Calculated properties

Calculations on an ordered monolayer of the phosphonic acid C4H11O3P (R-PO(OH)2 → RPO3* + H2, R = butyl) on Ag(111) (clean surface) with r2SCAN+rVV10 on rev-vdW-DF2 geometries (remark: this kind of calculation missed its lab check) yield a packing density with the lowest energy per molecule (out of 3.47, 3.97 and 4.63) of 3.47 molecules/nm².
Calculations on an O atom (bonded to 2 Ga and 1 Zn; 3.19 Å from the defect) at an O vacancy (charge +2; the missing O was bonded to 2 Ga and 1 Zn; nearest metals Ga at 1.9 Å, Ga at 2.0 Å, Zn at 2.0 Å, Zn at 3.2 Å and Ga at 3.3 Å) in gallium zinc oxide (amorphous, 2 Ga per 1 Zn) with r2SCAN (remark: not checked against measurements; a learned potential made the glass; includes a lasting rearrangement of the glass; without the cell's charged background, about 0.2 eV higher per unit of positive charge; with the core hole its sign may differ) yield an initial-state O 1s binding-energy shift (relative to its element's mean in the defect-free film) of -0.11 eV and an initial-state O 1s binding-energy shift (relative to the same atom without the defect) of -0.05 eV.